Simulation summary

DFT (r2SCAN) gives WMoRuIr (space group Pmmm) (remark: metallic, and in good metals electrons carry most of the heat) an electronic thermal conductivity by Wiedemann Franz at 300 K of 67 W/(m K), a bulk over shear modulus of 2.03, a longitudinal sound speed of 5.81 km/s, a transverse sound speed of 3.17 km/s, a mean sound speed of 3.53 km/s, a Debye temperature of 429 K and a minimum lattice thermal conductivity of 1.1 W/(m K). DFT (r2SCAN) predicts that GaFeMo (space group P-62m) has a magnetic moment of 0.00 μB/atom. DFT (r2SCAN) gives rock-salt rubidium fluoride (space group Fm-3m) a distance to the next valence band of 0.00 eV. DFT (r2SCAN) gives MgPd2In2 (space group P4/mbm) a formation energy of -0.56 eV/atom. GW (G0W0 from HSE06) gives SnHgAg$_2$Te$_3$S (space group Cm) a computed band gap of 0.68 eV. DFT (r2SCAN) predicts that PtRh$_5$Mn$_6$ (space group Immm) has a magnetic moment of 0.00 μB/atom. r²SCAN+U gives SnMnTeO$_6$ (space group P321) a nearest neighbours (Te–O) of 1.92 Å, a nearest neighbours (Sn–O) of 2.05 Å and a nearest neighbours (Mn–O) of 2.12 Å. DFT (r2SCAN) predicts that Ta2CN (space group P4/mmm) has an electrons per atom (filled shells, Ta 5d) of 3.3, a band centre from the Fermi level (filled shells, Ta 5d) of -4.76 eV, an electrons per atom (filled shells, C 2p) of 3.4, a band centre from the Fermi level (filled shells, C 2p) of -5.30 eV, an electrons per atom (filled shells, N 2p) of 4.1 and a band centre from the Fermi level (filled shells, N 2p) of -6.85 eV. r²SCAN+rVV10 predicts that Cs4K3BaCl8 (space group R-3m) has an electrons per atom (filled shells, Cl 3p) of 5.8 and a band centre from the Fermi level (filled shells, Cl 3p) of -6.39 eV. DFT (r2SCAN) predicts that Y2Pd3Zn (space group P63/mmc) has a field gradient Vzz (Pd) of -8.53 ×10²¹ V/m², a field gradient's asymmetry (Pd) of 0.79, a quadrupole coupling size (Pd) of 136 MHz, a highest NQR line (Pd) of 37.3 MHz, a field gradient Vzz (Zn) of -3.91 ×10²¹ V/m² and a field gradient's asymmetry (Zn) of 0.00. r²SCAN+rVV10 shifted to the HSE06 gap predicts that gamma-germanium monoselenide (space group P6$_3$mc) has a computed onset above band gap of 0.61 eV, an onset of direct absorption at 10 per μm of 1.27 eV, a direct absorption at 589 nm of 31 per μm and an efficiency of an ideal solar cell 0.5 μm thick by direct absorption of 1.4 %. r²SCAN+rVV10 predicts that P2Te (space group C2/m) has a unscreened plasma energy of free electrons of 4.08 eV, a least unscreened plasma energy over polarisations of 1.94 eV, a lowest plasmon of 18.21 eV, a sunlight absorbed by an opaque piece of 55 %, a daylight through a 10 nm film of 42 % and a width of hyperbolic range of 1.15 eV. r²SCAN+rVV10 gives C$_6$H$_{14}$Cl$_2$FeNO$_5$ (space group P-1) a largest spin moment within a sphere of 3.86 μB. r²SCAN+rVV10 shifted to the HSE06 gap predicts that C$_{15}$H$_{12}$BF$_4$N$_3$O (space group P-1) has a refractive index at 589 nm (at 43° from a) of 1.52, a refractive index at 589 nm (at 20° from c) of 2.08 and a refractive index at 589 nm (at 26° from b) of 2.23. DFT (r2SCAN) gives YAs$_3$O$_9$ (space group Cc) an electron density of states mass of 0.63 m_e, an effective density of conduction states at 300 K of 1.3e+19 per cm³, a distance to the next conduction band of 0.94 eV, a hole mass of 7.0 m_e, a hole density of states mass of 8.1 m_e and an effective density of valence states at 300 K of 5.8e+20 per cm³. r²SCAN+rVV10 predicts that ZnBa$_2$TeSe$_5$ (space group Cmc2$_1$) has a field gradient Vzz (Zn) of 7.30 ×10²¹ V/m², a field gradient's asymmetry (Zn) of 0.22, a quadrupole coupling size (Zn) of 21.5 MHz, a highest NQR line (Zn) of 6.39 MHz, a field gradient Vzz (Te) of 9.10 ×10²¹ V/m² and a field gradient's asymmetry (Te) of 0.90.